| crystal | symmetry | system | method | remark | result |
|---|---|---|---|---|---|
| gas-phase reaction Al(CH3)BrCl → AlCl + CH3Br | - | - | r2SCAN+rVV10//PBE0-D3(BJ) | the same calculation in ωB97M-V missed its lab check on main-group barriers | activation enthalpy ΔH‡ at 298 K, one step 399.1 kJ/mol |
| tetragonal TiPbO₃ | - | Sn replacing Ti (Sn_Ti) | HSE06 | - | Sn–O nearest-neighbour bond length for charge 0 1.96 Å; magnitude of the Sn displacement from its lattice site for defect charge 0 0.04 Å |
| zb-GaN:Mg,Zr with Mg on 4.17% and Zr on 4.17% of cation sites | - | zero external stress, random alloy modelled by one Ga₄₄Mg₂Zr₂N₄₈ SQS | GGA-PBEsol | not checked against measurements | energy referenced to the wurtzite polymorph 25.7 meV per formula unit |
| hydroxylated wurtzite ZnO(0001), with 5.6 bridging OH per nm² | - | surface Zn atom (bonded to 4 O; 1.3 Å below the adsorbate-free surface's top heavy atom; one of 2 alike) beside reacted acetylacetone (enol) (split into C5H7O2 (on Zn) and H (on O)), coverage 0.92 per nm² | HSE06 ΔSCF on r2SCAN+rVV10 geometries | the slab has an unscreened polarization field; the slab's own field lowers the top's lines by roughly 0.2 eV against the substrate's; other products may be lower | EB(Zn 2p3/2) − EB(substrate Zn 2p3/2) 0.53 eV |
| H–Si(100)(2×1) with one Si–H bond per dimer atom | - | surface Si atom (bonded to H and 2 Si, and to P of the adsorbate; level with the adsorbate-free surface's top heavy atom) beside reacted PCl3 (split into Cl2P (on Si) and Cl (on Si)), surface coverage 0.85 nm⁻² | r2SCAN on r2SCAN+rVV10 geometries | other products may be lower | ground-state q_Bader(Si) 0.96 e; Bader charge of Si with the core hole (hole charge included) -0.37 e |
| the gas-phase reaction ZrCl4(SMe2) → ZrCl4 + Me2S | - | - | PBE0-D3(BJ) | - | interatomic distance from zirconium to the sulfur atom of the leaving ligand in the reactant 2.805 Å; summed Wiberg-Mayer bond order to the departing ligand 0.35; reciprocal of the compliance constant of the bond that breaks 57 N/m; net Bader charge on the leaving group in the reactant 0.10 e; unrelaxed electronic dissociation energy 108 kJ/mol |
| SiF* on NiSi(010) (Ni/Si termination, cell with b < a < c) | - | - | optB88-vdW//rev-vdW-DF2 | the same calculation in rev-vdW-DF2 missed its lab check | energy of formation from HF(g), SiH₄(g) and H₂(g) -2.04 eV |
| polar orthorhombic (Pca21) Hf₀.₅Zr₀.₅O₂ with Gd on 12.5% of the cation sites and Nb on 12.5% of the cation sites | - | stress-free, one Hf₁₂Zr₁₂Gd₄Nb₄O₆₄ SQS, monodomain, 1 = long axis, 3 = polarization direction with fluorite as the nonpolar reference | HSE06 | not checked against measurements | stiffness coefficient C11 222 GPa; stiffness coefficient C22 356 GPa; stiffness coefficient C33 352 GPa; stiffness coefficient C23 106 GPa; stiffness coefficient C13 49 GPa; stiffness coefficient C12 75 GPa |
| reduced-density amorphous InGaZnO₄ (ρ = 5.53 g cm⁻³) | - | In atom (bonded to 6 O; 3.56 Å from the defect) at an O vacancy holding one H (charge +1; as H on metal; the missing O was bonded to 1 In, 1 Ga and 1 Zn; nearest metals Zn at 1.9 Å, In at 2.1 Å, Ga at 2.7 Å, Zn at 3.4 Å and Zn at 3.4 Å) | r²SCAN | such values missed their lab check, which had only other elements; a learned potential made the glass; includes a lasting rearrangement of the glass; the sign means little, as η is near 1 | nuclear quadrupole interaction constant C_Q(¹¹⁵In) -192 MHz; quadrupolar asymmetry parameter ηQ 0.99 |
| 4H-SiC (P63mc) with P on 1.56% of the C sites (7.6×10²⁰ cm⁻³) | - | periodic array of neutral dopants, site beside 4 Si (hexagonal), at the undoped r2SCAN lattice, site symmetry 3m, no spin-orbit coupling | TASK on r2SCAN geometries | not checked against measurements; another form is close in energy, and other methods may prefer it | electron–dopant coupling strength (RMS matrix element × cell volume, Δk = 1.18 Å⁻¹, 0.00 eV from the CB edge) 89 eV Å³ |
| ZrHfO₄ | Pc | O–Si complex (Oᵢ–Si_Hf), chemically ordered alloy, most stable configuration at every charge state | DD-r2SCAN | not checked against measurements | relaxation volume for q = -2, EF at the VBM 7.3 Å³; relaxation volume ΔV_rel of the -2 charge state, Fermi energy at the conduction band edge 3.0 Å³; sensitivity of the defect formation energy to biaxial tensile strain in the (001) plane, charge state -2, electron chemical potential at the VBM 25 meV/%; dE^f/dε under [100] uniaxial tension, charge state -2, EF = EV 17 meV/% |
| amorphous SiO₂ film surface with an areal OH density of 4.1/nm² | - | reaction C4H12NSi* + NH3 → C4H14N2Si + H* at a full inhibitor layer of bis(dimethylamino)dimethylsilane (bound by SiMe2(NMe2)2 + H* → SiC4H12N* + C2H7N; 2.1 per nm²), surface cell area 1.45 nm², p = 10 Pa | transition-state theory on ωB97M-V//r2SCAN+rVV10 | r2SCAN+rVV10 missed its lab check on layers' densities and losses; one patch of a glass that a learned potential made; the slab has a lower form | Arrhenius activation energy for reaction from the adsorbed state (250 °C) 1.18 eV; log10 of the first-order rate constant for reaction of the adsorbed species, in s⁻¹, at 250 °C -0.4; log10 of the reverse rate constant in s⁻¹ at 250 °C 5.3; Arrhenius activation energy for desorption of the gaseous product at 250 °C 0.94 eV; base-10 logarithm of the product desorption rate constant in s⁻¹ at 250 °C 9.6; decadic logarithm of the reaction probability per incident molecule at 250 °C -13.8 |
| gaseous Si2F6 | - | name: hexafluorodisilane | B2GP-PLYP-D3(BJ)//ωB97X-D3(BJ) | - | IE_v 13.00 eV; IP_ad 11.46 eV; electron affinity (adiabatic) 0.49 eV |
| SiHCl3 adsorbed on Si-terminated C54-TiSi2(111) | - | - | r2SCAN+rVV10//rev-vdW-DF2 | the same calculation in rev-vdW-DF2 missed its lab check on binding energies; an adsorbed state has a lower form, perhaps behind a barrier; a pose with a barely broken bond is lower; some starts fell apart, so it may be short-lived | ΔG of adsorption at 200 °C and a pressure of 10 Pa, harmonic adsorbate model 0.82 eV; ΔG of adsorption at 300 °C and a pressure of 10 Pa, harmonic adsorbate model 1.05 eV; ΔG of adsorption at 400 °C and a pressure of 10 Pa, harmonic adsorbate model 1.28 eV |
| amorphous In-Ga-Zn-O (In:Ga:Zn = 1:4:1) | - | In atom (with a share of the trapped electrons; neighbours O at 2.13, 2.17, 2.20 and 2.63 Å; nearest metal In at 2.92 Å; 4.36 Å from the defect) at interstitial H (charge -1; as a hydroxyl; nearest metals Ga at 2.4 Å, Zn at 2.6 Å, In at 2.8 Å, In at 2.9 Å and Ga at 3.2 Å) | LAK ΔSCF on r2SCAN geometries | not checked against measurements; a learned potential made the glass; metals trap two of the electrons, and in HSE06 such forms are almost never as stable as charge +1; without the cell's charged background, about 0.2 eV higher per unit of positive charge | In 3d XPS binding energy shift vs. the mean over In atoms in the defect-free film -0.68 eV |
| HfO₂ in the orthorhombic Pbcn structure | - | epitaxial constraint: polar phase (001), biaxial strain +2%, orientation chosen by lowest energy for this phase | HSE06 on r2SCAN+rVV10 geometries | not checked against measurements | theoretical bandgap energy 6.10 eV |
| SiH₂F₂/MoSi₂(10-11) (hexagonal phase, Si termination) | - | - | r2SCAN+rVV10//rev-vdW-DF2 | the same calculation in rev-vdW-DF2 missed its lab check on binding energies | ΔG of adsorption at 200 °C and a pressure of 10 Pa, harmonic adsorbate model 0.82 eV; ΔG of adsorption at 300 °C and a pressure of 10 Pa, harmonic adsorbate model 1.03 eV; ΔG of adsorption at 400 °C and a pressure of 10 Pa, harmonic adsorbate model 1.24 eV |
| SiH2Cl2 adsorbed on bare α-MoO3(010) | - | coverage 0.77 per nm², reacted: split into SiHCl2 (on O) and H (on O), 1 Si-H bond opened | rev-vdW-DF2//r2SCAN+rVV10 | not checked against measurements; electrons probably enter the slab's conduction band, so it's sensitive to the cell and method; other products may be lower | adsorption energy of the reacted state relative to the gas-phase molecule (negative if exothermic) -1.87 eV |
| interstitial H in amorphous In-Ga-O with an In/Ga atomic ratio of 1/1 | - | averaged over O sites coordinated by 3 Ga | r²SCAN | a learned potential made the glass; not checked against measurements | ΔE relative to the O-site average, q = +1 0.01 eV |
| Ge–Ge scission by H₃PO₄ in aqueous media (germanium modeled as the GeH₂(GeH₃)–GeH₃ cluster) | - | 1 M etchant, +3 explicit H2O, direct reaction, no adduct formed | ωB97M-V/SMD//B3LYP-D4 | this method missed its lab check; the change with temperature is unreliable; ωB97M-V's barriers for Ge and SiGe are far above those from measured etch rates | free energy of activation ΔG_act (80 °C, max. rise from reactants or any prior minimum) 179.9 kJ/mol; log10 of the Eyring rate constant per bond (s⁻¹) at 80 °C and 1 M etchant -13.7; free energy of activation ΔG_act (160 °C, max. rise from reactants or any prior minimum) 195.8 kJ/mol; log10 of the Eyring rate constant per bond (s⁻¹) at 160 °C and 1 M etchant -10.7 |
| amorphous InZnO_x (In/Zn = 1/2) | - | Zn atom (neighbours O at 1.89, 1.93 and 1.97 Å; nearest metal Zn at 2.77 Å; 2.26 Å from the defect) at an O vacancy (charge +1; the missing O was bonded to 2 In and 2 Zn; nearest metals In at 2.0 Å, Zn at 2.3 Å, Zn at 2.5 Å, In at 2.7 Å and Zn at 3.2 Å) | HSE06 on r2SCAN geometries | a learned potential made the glass; it may ionize in a larger cell; this form is never the stable one in HSE06 | Ns↑ − Ns↓ in the atom's PAW sphere 0.022 electrons; p contribution to the atom's net spin in its projector augmented-wave (PAW) sphere 0.031 electrons; local d spin magnetization in the PAW sphere 0.010 electrons |
| Si₀.₅Ge₀.₅(100)(2×1) at 1 ML H coverage (one H on each dimer atom) | - | reaction Si-H* + SiH2Cl2 → Si-Cl* + SiH3Cl, surface cell area 1.22 nm², p = 10 Pa | transition-state theory on optB88-vdW//r2SCAN+rVV10 | r2SCAN+rVV10 missed its lab check on sticking probabilities; one random arrangement of the alloy; with estimated vibrations | base-10 logarithm of the per-site net rate in s⁻¹ at 150 °C, assuming no competing reactions -12.0; base-10 logarithm of the per-site net rate in s⁻¹ at 250 °C, assuming no competing reactions -9.6; base-10 logarithm of the per-site net rate in s⁻¹ at 350 °C, assuming no competing reactions -7.9; base-10 logarithm of the per-site net rate in s⁻¹ at 450 °C, assuming no competing reactions -6.7 |
| CH₃CH(CH₃)OH adsorbed on the Ru(0001) surface with 1.9 preadsorbed EtCp ligands per nm² | - | surface cell area 1.59 nm² | rev-vdW-DF2 | this method missed its lab check on clean surfaces | adsorption energy (negative values indicate binding) -0.78 eV |
| RuAl(110) (clean surface) | - | surface Ru atom (bonded to 6 Al and 4 Ru, and to N of the adsorbate; 0.2 Å above the adsorbate-free surface's top heavy atom) beside intact adsorbed MeNH2, surface coverage 1.00 nm⁻² | PBEsol ΔSCF on r2SCAN+rVV10 geometries | its lab check passed, but had no case like this; its calibration, in a metal, may not carry over | binding energy of the Ru 3d5/2 photoemission line (zero at the Fermi level, calibrated using one measured line) 278.92 eV |